Ag substituting for Pb (next to 1 S and 5 Se) in Pb2SeS [P4/nmm] (1 in 16) was studied in MACE-MPA-0 (machine-learned potential), where its substitution energy equals 1.1 eV.

As substituting for O (site 2 of 2) in BeH2O2 [P212121] (1 in 16) was studied in r2SCAN meta-GGA (remark: doubtful: the cell isn't fully relaxed), where its substitution energy equals 6.9 eV.

Within HSE06 hybrid DFT, Pb replacing Nb (Pb_Nb) in Au2 Nb1 [P6/mmm] (1/9 substitution) (remark: doubtful) is found to have a substitution energy of 1.9 eV.

Be replacing Cd (Be_Cd) in chalcopyrite cadmium silicon diarsenide (1/8 substitution) was studied in BEEF-vdW (remark: doubtful: it includes the strain energy of another functional's geometry), where its substitution energy equals 0.4 eV.